First-principles data

Calculations on a freestanding (011)-oriented Hf0.5Zr0.5O2 thin film 8 cation layers thick, cut from the ferroelectric orthorhombic Pca2_1 phase (polar axis c, Hf and Zr in alternate planes, at -3% biaxial strain, with 1 × (OH⁻ added on the positive face and H⁺ added on the negative face) per 35 Å² cell) with r2SCAN+rVV10 (remark: not checked against measurements) yield a separation of cation layers 7 and 8 (layer 1 at the face with positive polarization charge) of 1.669 Å.
With r2SCAN+rVV10, we obtain for a freestanding (101)-oriented HfO2 thin film 8 cation layers thick, cut from the ferroelectric orthorhombic Pca2_1 phase (polar axis c, with 1 × (3 O replaced by 2 N) on each face per 36 Å² cell, faces named by its polarization as cut) (remark: not checked against measurements; the film left that phase as it relaxed, and what it became depends on the search) a separation of cation layers 7 and 8 (layer 1 at the face with positive polarization charge) of 1.474 Å.
With r2SCAN+rVV10, we obtain for a freestanding (011)-oriented ZrO2 thin film 8 cation layers thick, cut from the ferroelectric orthorhombic Pca2_1 phase (polar direction c, strained +3% along both in-plane directions, no surface passivation, sides designated by the polarization of the bulk-truncated slab) (remark: not checked against measurements; the film left that phase as it relaxed, and what it became depends on the search) a separation of cation layers 7 and 8 (layer 1 at the face with positive polarization charge) of 1.030 Å.